DFT results

| formula | system | theory | Cu Hirshfeld charge (first reactant) [e] | second reactant's reacting Si–Cl bond length [Å] | Mayer bond order of the second reactant's reacting silicon–chlorine bond | Si Hirshfeld charge (reactant 2) [e] |
|---|---|---|---|---|---|---|
| the gas-phase oxidative addition Cu(acac) + SiH2Cl2 → Cu(SiH2Cl)(acac)Cl | acac: acetylacetonate | ωB97X-D3(BJ) | 0.41 | 2.04 | 1.18 | 0.35 |